1. MoNi$_2$Pt (space group Pnma): DFT-r2SCAN Drude plasma energy ħΩ_p 3.49 eV, root-mean-square Fermi velocity 2.83 ×10⁵ m/s, ρλ 13.0 ×10⁻¹⁶ Ω m², minimum plasma frequency 2.12 eV, maximum plasma frequency 5.03 eV, resistivity × MFP along the best axis 6.37 ×10⁻¹⁶ Ω m²
2. Ba$_3$Pd$_7$Ge$_4$ (space group C2/m): DFT-r2SCAN calculated band gap 0.00 eV
3. magnesium tantalate (space group Pbcn): DFT-r2SCAN m$_e$* (DOS) 4.7 m_0, N$_c$ at 300 K 2.5e+20 cm^-3, ΔE to next CB 0.00 eV, m$_h$* 4.5 m_0, hole density-of-states effective mass 5.5 m_0, VB effective density of states at 300 K 3.2e+20 cm^-3
4. K$_2$HfI$_2$Br$_4$ (space group I4/mmm): r2SCAN with spin–orbit coupling valence-band spin splitting Δ$_v$ 0.00 meV, spin-splitting parameter α of the valence band 0.00 eV Å, conduction-band split-off energy 0.29 eV, conduction-band spin splitting 0.00 meV, conduction-band spin-splitting coefficient α 0.00 eV Å
5. KLiN2H4S2O6 (space group P21): DFT-HSE06 calculated band gap 7.30 eV
6. Y$_4$Zn$_2$In$_5$ (space group P2/m): DFT-r2SCAN per-atom electron population of the occupied In(5p) states 2.2, centre of gravity of the occupied In 5p states with respect to the Fermi energy -2.34 eV
7. Tl$_2$PaSb$_2$S$_6$ (space group C2/m): r2SCAN+rVV10 magnitude of m$_s$(Pa) with SOC 0.81 Bohr magnetons, net spin moment with SOC 0.92 μB per formula unit
8. Ba3LaAl2O8 (space group P2/c): r2SCAN shifted to the HSE06 gap refractive index along the b axis at 589 nm 1.84, n (λ = 589 nm, E at 9° to a) 1.91, refractive index n for 589 nm light polarised almost normal to the a–b plane 2.39
9. YZrPd$_2$ (space group Amm2): DFT-r2SCAN partial DOS of Y 4d states at E$_F$ per eV and Y atom 0.67, partial DOS of Zr 4d states at E$_F$ per eV and Zr atom 1.11, partial DOS of Pd 4d states at E$_F$ per eV and Pd atom 0.12
10. Cr1 O8 Ru1 Sr4 (space group Cmmm): r2SCAN+U on-site magnetic moment m_Cr 2.23 Bohr magnetons, on-site magnetic moment m_Ru -1.42 Bohr magnetons
11. Hf$_3$C$_2$Sb (space group P6$_3$/mmc): DFT-r2SCAN bulk modulus K 174 GPa
12. In$_3$AlP$_4$ (space group P$\bar{4}$3m): r2SCAN shifted to the HSE06 gap zero-frequency electronic refractive index 2.93, clamped-ion dielectric permittivity ε(∞) 8.56, n(589 nm) 3.36, lowest photon energy with direct absorption coefficient α$_{dir}$ ≥ 1 μm⁻¹ 2.04 eV, calculated excess of the optical onset over the energy gap 0.03 eV, lowest photon energy with direct absorption coefficient α$_{dir}$ ≥ 10 μm⁻¹ 3.05 eV